Crystal  Space group  System  Method  Remark  Result
diamond cubic silicon  -  Pt_Si-Sn_Si, total magnetization (μB): 1 for q = +1, 0 for q = 0  HSE06 hybrid DFT  the spin is unsure  donor level (+1/0) above E_v 0.34 eV; donor level (+1/0) below E_c 0.80 eV
NaCl-type AlN with Dy substituting 33.3% of the cations  -  zero external stress, random alloy modelled by one Al32Dy16N48 SQS  DFT (PBEsol)  the same calculation in r2SCAN+rVV10 missed its lab check  E − E_wz 244.3 meV per formula unit
amorphous SiOCN network in which 11% of the atoms are hydrogen (simulation cell Si40O40N18C10H14)  -  reaction Si-O + H2 → Si-H + H-O of one molecule with one Si-O bond, bond with the minimum transition-state energy among those sampled  r²SCAN+rVV10  barely checked against measurements; the glass is a bond-switching model; probably about 0.2 eV too low, to judge by coupled cluster on molecules  barrier to reaction from the molecule's energetically most favourable state beside the bond 1.83 eV
SiMe3(NMe2) adsorbed on bare Ti(0001)  -  coverage 0.84 per nm², intact  r²SCAN+rVV10  the slab's magnetism is unchecked; the slab's magnetism is probably much exaggerated; at best metastable, as a reacted form is lower in r2SCAN+rVV10  adsorption-induced work function change -1.10 eV; unsigned net spin moment of the adsorbate by Hirshfeld population analysis 0.66 μ_B
amorphous indium gallium zinc oxide with an atomic ratio of In:Ga:Zn = 10:1:1  -  In atom (bonded to 5 O; 3.47 Å from the defect) at an O vacancy (charge +2; the missing O was bonded to 3 In; nearest metals In at 2.3 Å, In at 2.5 Å, In at 3.0 Å, In at 3.2 Å and In at 3.5 Å)  r2SCAN meta-GGA  not checked against measurements; a learned potential made the glass; without the cell's charged background, about 0.2 eV higher per unit of positive charge; with the core hole its sign may differ  initial-state contribution to the In 1s binding energy shift from the average over In atoms in the defect-free film 0.15 eV; defect-induced initial-state shift in the In 1s binding energy of the same atom 0.08 eV
reaction dmbd* + O* → CH3C(CH2)C(CH2)CH2* + OH* on Ru(10-15)  -  dmbd: 2,3-dimethylbutadiene  harmonic transition-state theory on optB88-vdW//rev-vdW-DF2  the same calculation in rev-vdW-DF2 missed its lab check on barriers  log₁₀(k_1/s⁻¹), forward step, per site with θ = 1 for each adsorbed reactant, T = 200 °C -5.9; log₁₀(k_1/s⁻¹), forward step, per site with θ = 1 for each adsorbed reactant, T = 300 °C -2.6; log₁₀(k_1/s⁻¹), forward step, per site with θ = 1 for each adsorbed reactant, T = 400 °C -0.3; lg(k_rev/s⁻¹) at 300 °C, site-normalised, unit coverages -0.3
Si3Ge (P-4m2) with Al on 2.08% of the Si sites (7.5×10²⁰ cm⁻³)  -  ordered alloy, periodic array of neutral dopants, site beside 2 Si and 2 Ge, at the undoped r2SCAN lattice, site symmetry mm2, no spin-orbit coupling  HSE06 on r²SCAN geometries  this method missed its lab check; another form is close in energy, and other methods may prefer it  calculated carrier-induced bandgap shift at matched hole density (undoped host, uniform neutralising background) -0.022 eV; optical effective mass of the undoped host with the same number of holes in a jellium background 0.343 m_0; unscreened plasma frequency ħω_p (undoped host, same hole density, compensating jellium) 1.74 eV
monoclinic HfO2(-111) hydroxylated to 2.3 bridged and 2.3 terminal OH groups/nm²  -  surface Hf atom (bonded to 6 O, and to C of the adsorbate; 1.9 Å below the adsorbate-free surface's top heavy atom) beside intact adsorbed GaEt3, adsorbed at a surface density of 0.76 × 10¹⁴ per cm²  PBEsol ΔSCF on r²SCAN+rVV10 geometries  its lab check passed, but had no case like this; its calibration, in a metal, may not carry over; less sure for a transition metal in a compound  Hf 4f7/2 XPS peak position on a binding-energy scale zeroed at the adsorbate-free surface's vacuum level and calibrated with one measured line 21.10 eV
aqueous cleavage of the Ge-Si bond of GeH-Si at a corner of a ten-atom cage cut from silicon and capped with H, as on a (111) face, with Si elsewhere (a cluster model of SiGe) by water  -  pure water, 3 explicit water molecules added, direct reaction, no adduct formed  ωB97M-V/C-PCM//B3LYP-D4  this method missed its lab check; the change with temperature is unreliable; ωB97M-V's barriers for Ge and SiGe are far above those from measured etch rates  common logarithm of the transition-state theory (TST) rate per bond per second in pure water at 80 °C -18.4; common logarithm of the transition-state theory (TST) rate per bond per second in pure water at 160 °C -14.0
reaction Mo((CH3)3CNH)((CH3)3CN)(NH)* → Mo((CH3)3CN)2(NH)* + H* on Mo/N-terminated β-Mo2N(001)  -  -  harmonic transition-state theory on rev-vdW-DF2  this method missed its lab check on barriers  log10(k_1/s⁻¹), forward step, T = 200 °C 4.0; log10(k_1/s⁻¹), forward step, T = 300 °C 5.7; log10(k_1/s⁻¹), forward step, T = 400 °C 6.8; lg(k_rev/s⁻¹) at 300 °C, site-normalised, unit coverages 1.7
monoclinic P21/c ZrO2 with Ge replacing 6.25% of the cations, the Ge filling neighbouring cation planes one after another, normal to the polar phase's c axis  -  no applied stress or strain, modeled with a Zr30Ge2O64 cell  r²SCAN+rVV10  -  average Bader charge per Ge atom 2.52 e; average Bader charge per Zr atom 2.68 e; average Bader charge per O atom -1.34 e
aqueous conversion of [Ga(H2P2O7)(H2O)4]⁺ (octahedral, singlet, ligand bound by 2 phosphoryl O, protonated at phosphoryl O ×2) to [Ga(H2P2O7)(H2O)5]⁺ (octahedral, singlet, ligand bound by 1 phosphoryl O, protonated at phosphoryl O ×2)  -  balanced by liquid water; ligand, in any protonation state: pyrophosphate  r²SCAN-D4/SMD//B3LYP-D4 with no outer waters  not checked against measurements  standard Gibbs energy change at 25 °C 7.2 kJ mol⁻¹
amorphous In-Ga-Zn oxide (In:Ga:Zn = 2:1:2)  -  O atom (bonded to 2 In and 1 Zn; 3.44 Å from the defect) at an O vacancy (charge +2; the missing O was bonded to 1 In and 3 Zn; nearest metals Zn at 1.8 Å, Zn at 2.7 Å, In at 3.1 Å, Zn at 3.5 Å and Ga at 3.6 Å)  HSE06 on r²SCAN geometries  such values missed their lab check; a learned potential made the glass; includes a lasting rearrangement of the glass; the sign means little, as η is near 1  ¹⁷O quadrupolar coupling constant C_Q -2.73 MHz
rutile germania  -  F_O-V_Ge, charge -2, spin 1/2, about Cs symmetry, nucleus: Ge with 6 O at 1.75 to 1.98 Å, 4.32 Å from the atom with the most spin  HSE06 hybrid DFT  the isotropic part lacks core polarization  ⁷³Ge hyperfine principal value A_1 (ordered by increasing magnitude) 1.25 MHz; intermediate-magnitude principal value of the ⁷³Ge hyperfine tensor 1.25 MHz; ⁷³Ge principal hyperfine coupling constant (largest in magnitude) 1.27 MHz
ZrF4 + Zn(C2H5)2 → Zr(C2H5)F3 + Zn(C2H5)F (gas-phase ligand exchange)  -  -  ωB97X-D3(BJ)  -  d(Zr-F) for the reacting bond of reactant 1 1.90 angstrom; MBO(Zr–F) for the reacting bond in the first reactant 0.92; Hirshfeld partial charge on the Zr atom of the first reactant 1.06 e; bond distance d(Zn–C) (reactant 2, reacting bond) 1.96 angstrom; Mayer bond order in reactant 2 of the Zn–C bond involved in the reaction 0.97; Hirshfeld charge at the Zn center of the second reactant 0.48 e
clean, atomically flat CrB-type ZrAl(001) surface  -  (1×1) slab  PBEsol + Boltzmann transport  the same calculation in r2SCAN missed its lab check on pure metals  diffuse scattering fraction 1 - p (0 for specular scattering) 0.059; surface-scattering contribution to the resistivity–thickness product per surface, thick-film limit, averaged over current directions 1.32 μΩ cm nm; one surface's contribution to (ρ − ρ_0)d in a thick film with current along [100] 0.35 μΩ cm nm; one surface's contribution to (ρ − ρ_0)d in a thick film with current along [010] 2.30 μΩ cm nm; diffuse scattering fraction 1 - p before relaxation (0 for specular scattering) 0.063; slope of film resistivity versus inverse thickness per surface, thick-film limit, if surface scattering were fully diffuse 22.34 μΩ cm nm
one added water molecule (whole or as two hydroxyls) in amorphous In-Ga oxide (In:Ga = 1:2)  -  -  HSE06 (relaxed in HSE06)  a learned potential made the glass; not checked against measurements, and a related check on crystals missed  standard deviation over sites beside voids of the energy as two hydroxyls less that as the whole molecule 0.49 eV
corundum (aluminum oxide)  -  Cl_O-V_O, charge 0, spin 1/2, about C1 symmetry, nucleus: Al with 5 O at 1.82 to 2.06 Å, 2.56 Å from the atom with the most spin  HSE06 hybrid DFT  the isotropic part lacks core polarization  aluminum-27 A-tensor principal value closest to zero 434 MHz; intermediate-magnitude principal component of A(²⁷Al) 435 MHz; largest-magnitude principal value of the ²⁷Al hyperfine tensor 501 MHz
V3Ga2N  P4132  DFT-r2SCAN optimised crystal structure  LAK  a lower, magnetic state may exist  ⟨v_F⟩ 1.67 ×10⁵ m/s
Ru adatom on pseudomorphic 2 ML Mo/W(110)  -  -  r²SCAN+rVV10  the added element's arrangement is assumed  nearest-neighbor Mo distance at the saddle point of the minimum-barrier hop 2.32 angstrom; vertical distance above the clean surface's outermost atom at the saddle of the minimum-barrier hop 1.79 angstrom; q_Bader at the saddle point of the easiest hop -0.57 e; adatom spin moment magnitude (Hirshfeld) at the lowest-barrier hopping saddle point 0.00 μ_B
Au-doped Mo(110) with 0.25 ML Au substituted in the surface layer  -  -  r²SCAN+rVV10  the added element's arrangement is assumed  d-band centre of top-layer Au with respect to E_F -4.20 eV; d-band centre of top-layer Mo with respect to E_F -0.22 eV
(110)-oriented MgF2 surface  -  ligand transfer F* + Hhfac → hfac* + HF, which hands hfac to a top Mg atom (originally bonded to 5 F), 1.58 nm² surface cell  r²SCAN+rVV10  the product has a lower form  r(O–Mg) for the newly formed bond, product 1.95 angstrom
interstitial La solute atom in hydrogenated amorphous silicon carbonitride SiCN:H (39% H)  -  q = +2 e, Fermi level in mid-gap, arithmetic mean over the global-minimum sites of the cells  DD-PBE0 on r²SCAN geometries  not checked against measurements; the glass is a bond-switching model; the glass settled further in some cells  E_sol vs. isolated La atom -2.91 eV
an O vacancy with added N near the interface of amorphous Al2O3 on bixbyite In2O3(001)  -  2.4 Å into the bixbyite In2O3 from interface 1  r2SCAN meta-GGA  one site in one model; shallow levels aren't counted  energetically favored charge state for a Fermi energy at the top of the bixbyite In2O3 valence band 3 e; lowest-energy charge state when the Fermi level lies at the conduction band edge of bixbyite In2O3 -1 e
the aqueous cleavage of the Sn-O bond of Sn(OH)3-OGa(OH)2(H2O) (a cluster model of an oxide of In, Ga, Zn or Sn, such as IGZO or ITO) by oxalic acid  -  3 further explicit waters, etchant at 1 mol/L, a path on which the metal first binds the new group  PBE0-D3(BJ)/SMD//B3LYP-D4  this method missed its lab check; includes the metal's uptake of water; the metal may hold too few waters; forms with a further bridge, which can be much lower, were left out  G(reactant complex) − G(separated reactants) at 25 °C -43.7 kJ mol⁻¹; relative Gibbs energy of TS1 (Sn-O formation, 25 °C, separated reactants taken as zero) -37.8 kJ mol⁻¹; ΔG of the first intermediate (bond unbroken, new non-aqua ligand on the metal) vs. separated reactants at 25 °C -82.1 kJ mol⁻¹; relative free energy of TS2 at 25 °C (Sn-O bond formation, separated reactants taken as zero) -35.0 kJ mol⁻¹; ΔG of the second intermediate vs. separated reactants (bond intact, new ligand other than H2O on the metal, 25 °C) -110.7 kJ mol⁻¹; G(TS3, Sn-O breaking) − ΣG(isolated reactants) at 25 °C -68.5 kJ mol⁻¹
bare InN(11-20)  -  reaction GaCl(g) → GaCl* (adsorption of a growth species), 1.40 nm² surface cell  ωB97M-V//r²SCAN+rVV10  not checked against measurements  adsorption energy E_ads (negative if bound) -2.31 eV
amorphous Ga-Zn oxide (Ga:Zn = 2:1)  -  Ga atom (neighbours O at 1.85, 1.86 and 1.92 Å; nearest metal Ga at 3.02 Å; 1.77 Å from the defect) with the most spin in its sphere at an O vacancy (charge +1; the missing O was bonded to 2 Ga and 2 Zn; nearest metals Ga at 1.8 Å, Zn at 2.1 Å, Ga at 2.4 Å, Zn at 2.5 Å and Ga at 3.4 Å)  LAK on r²SCAN geometries  not checked against measurements; a learned potential made the glass; the isotropic part lacks core polarization; this form is never the stable one in HSE06  isotropic hyperfine coupling a_iso of gallium-69 3176 MHz; smallest-magnitude ⁶⁹Ga A-tensor principal value 3093 MHz; intermediate-magnitude ⁶⁹Ga A-tensor principal component 3093 MHz; largest-magnitude principal component of the gallium-69 hyperfine interaction 3341 MHz
(10-14)-oriented NiCl2 surface  -  reaction Ni* + 2 Cl* + N2H4(g) → Ni vacancy + NiCl2(N2H4)(g) at a top Ni atom (originally bonded to 5 Cl), 1.44 nm² surface cell  r²SCAN+rVV10  not checked against measurements  overall reaction energy per atom removed 2.01 eV
gas-phase EI fragmentation pathway SeHF + e⁻ → SeF + H⁺ + 2e⁻  -  -  r²SCAN-D4//ωB97X-D3(BJ)  not checked against measurements  thermochemical threshold E_th(0 K) 16.63 eV
AlCl2 adsorbed on Al/Co-terminated CoAl(110)  -  -  RPBE//rev-vdW-DF2  the same calculation in rev-vdW-DF2 missed its lab check  formation energy relative to Al(s), HCl(g) and H2(g) -3.11 eV
TS3 for B–N bond cleavage in B(OH)2-NHSiH3 (SiBN cluster model) by aqueous OH⁻  -  3 further explicit waters, etchant at 1 mol/L, associative path; at this point: B-N breaks  ωB97M-V/SMD//B3LYP-D4  -  Wiberg bond index of the B–N bond to the leaving group 0.29; intrinsic atomic orbital (IAO) charge on the B center 0.89 e; partial charge on the leaving nitrogen from intrinsic atomic orbital analysis -0.94 e
bixbyite indium(III) oxide  Ia-3  W_In center, In(C2) site, q = +3, without phonon-carrier scattering, n_def = 1e20 cm⁻³  HSE06 (partly with r²SCAN force constants) + T-matrix and Boltzmann transport  the same calculation in r2SCAN missed its lab check on dopants that give free carriers; the defect's scattering is probably a little low  avg. phonon-defect relaxation rate 1/τ_def (f = 0.5 THz) 0.085 ns⁻¹; avg. phonon-defect relaxation rate 1/τ_def (f = 1 THz) 1.3 ns⁻¹; avg. phonon-defect relaxation rate 1/τ_def (f = 1.5 THz) 7.1 ns⁻¹; avg. phonon-defect relaxation rate 1/τ_def (f = 2 THz) 33 ns⁻¹; avg. phonon-defect relaxation rate 1/τ_def (f = 3 THz) 140 ns⁻¹; avg. phonon-defect relaxation rate 1/τ_def (f = 4 THz) 130 ns⁻¹